Computed values

crystal, theory, remark, result
TiRu contact on c-BN(001), r2SCAN with HSE06 band edges, this method failed its lab check, electron barrier 3.27 eV; hole barrier 2.51 eV
crystalline Rh3Cd on amorphous HfO2 with 4.5 O/nm² between them, DFT (r2SCAN), a learned potential made the glass, work function of the parted electrode 5.787 eV; unrelaxed work of separation 2.114 J/m²
monolayer α-In₂Se₃ (octahedral In down) on a W(100) electrode, r2SCAN+rVV10, the sheet didn't stay whole, unrelaxed work of separation 5.323 J/m²; spacing 1.792 Å; work function of the contact 4.221 eV; change of vacuum level on adding the sheet 0.613 eV
D03 Fe₃Al(100) covered by rock-salt ThP(100), r2SCAN+rVV10, -, work of separation 2.70 J/m²; shortest distance across 2.39 Å; contact potential -1.10 eV